Computed values

We ran rev-vdW-DF2 on the transition state for diffusion of Cl into the Mo(111) surface (1.9 Cl atoms/nm², between its most stable site on the surface and that 2.15 to 4.3 Å deep) (remark: the saddle leads to a state with a displaced host atom) and found that its Δz of Cl from the topmost clean-surface atoms (positive outward) is -3.65 Å, its minimum Cl–Mo interatomic distance is 2.18 Å and its Bader effective charge of Cl is -0.89 e. When the transition state for diffusion of Cl into the Si-terminated C49-TiSi2(021) surface (axes a < c < b, 1.2 Cl atoms/nm², between its most stable site on the surface and that up to 2.37 Å deep) is calculated with rev-vdW-DF2 (remark: the real surface would probably be partly covered by its own adatoms; the saddle leads to a state with a displaced host atom), the Δz of Cl from the topmost clean-surface atoms (positive outward) is -2.27 Å, the minimum Cl–Si interatomic distance is 2.11 Å, the minimum Cl–Ti interatomic distance is 2.34 Å and the Bader effective charge of Cl is -0.97 e. We ran rev-vdW-DF2 on interstitial Cl in the subsurface of Al-terminated NiAl(100) (1.5 Cl atoms/nm², lowest-energy site 2.15–4.3 Å below the surface) (remark: a host atom moved far off its site; metastable, as a structure with a displaced host atom lies over 1 eV lower) and found that its Δz of Cl from the topmost clean-surface atoms (positive outward) is -3.85 Å, its minimum Cl–Ni interatomic distance is 2.13 Å, its minimum Cl–Al interatomic distance is 2.28 Å and its Bader effective charge of Cl is -1.02 e.